{"formula": "interstitial N in the subsurface of Al-terminated Al3Ta(110)", "case": "1.4 N/nm², most stable site at a depth of 2.15–5 Å", "xc": "RPBE on rescaled rev-vdW-DF2 geometries", "remark": "the same calculation in rev-vdW-DF2 missed its lab check on pure metals", "energy change on absorbing one nitrogen atom from NH3 gas, leaving 3/2 H2 in the gas phase (negative if energy is released) [eV]": 1.72, "energy with respect to surface-adsorbed N [eV]": 1.36}